| crystal | system | functional | effective coordination number of C | mean bond length of C [Å] | effective coordination number of O | mean bond length of O [Å] |
|---|---|---|---|---|---|---|
| zinc blende Al0.67Sc0.33N with C on 4.17% of the anion sites and O on 4.17% of the anion sites | fully relaxed Al32Sc16C2N44O2 supercell, one special quasi-random structure | r2SCAN+rVV10 | 4.0 | 1.957 | 3.9 | 2.030 |